full matrix elements in PBEsol, on HSE06's bands predicts that GaIrTaLi (No. 216) (carriers: electrons) has an electron mobility calculated with full electron–phonon matrix elements of 310 cm² V⁻¹ s⁻¹.
full matrix elements in PBEsol, on HSE06's bands gives BeTe (No. 216) (carriers: electrons) an electron mobility calculated with full electron–phonon matrix elements of 430 cm² V⁻¹ s⁻¹.
full matrix elements in PBEsol, on HSE06's bands gives TlRbO₂ (No. 166) (carriers: electrons) an electron mobility calculated with full electron–phonon matrix elements of 180 cm² V⁻¹ s⁻¹.
full matrix elements in PBEsol, on HSE06's bands gives K₂Ge₂O₃ (No. 199) (carriers: both) an electron mobility calculated with full electron–phonon matrix elements of 32 cm² V⁻¹ s⁻¹ and a μh from full matrix elements of 160 cm² V⁻¹ s⁻¹.
full matrix elements in PBEsol, on HSE06's bands gives TlYSe2 (R-3m) (carriers: electrons) an electron mobility calculated with full electron–phonon matrix elements of 12 cm² V⁻¹ s⁻¹.
full matrix elements in PBEsol, on HSE06's bands predicts that stannite-type ZnCu₂SiSe₄ (carriers: electrons) has an electron mobility calculated with full electron–phonon matrix elements of 1400 cm² V⁻¹ s⁻¹.
full matrix elements in PBEsol, on HSE06's bands predicts that α-SnS (Pnma) (carriers: electrons) has an electron mobility calculated with full electron–phonon matrix elements of 160 cm² V⁻¹ s⁻¹.
full matrix elements in PBEsol, on HSE06's bands gives SiTe₂ (No. 122) (carriers: electrons) an electron mobility calculated with full electron–phonon matrix elements of 64 cm² V⁻¹ s⁻¹.
full matrix elements in PBEsol, on HSE06's bands predicts that KHoS2 (R-3m) (carriers: electrons) has an electron mobility calculated with full electron–phonon matrix elements of 46 cm² V⁻¹ s⁻¹.
full matrix elements in PBEsol, on HSE06's bands gives beta-GeBr₄ (remark: not converged) an electron mobility calculated with full electron–phonon matrix elements of 12 cm² V⁻¹ s⁻¹.
full matrix elements in PBEsol, on HSE06's bands predicts that c-BAs (carriers: both) has an electron mobility calculated with full electron–phonon matrix elements of 1600 cm² V⁻¹ s⁻¹ and a μh from full matrix elements of 2400 cm² V⁻¹ s⁻¹.
full matrix elements in PBEsol, on HSE06's bands predicts that delafossite AgAlO2 (R-3m) (carriers: electrons) has an electron mobility calculated with full electron–phonon matrix elements of 140 cm² V⁻¹ s⁻¹.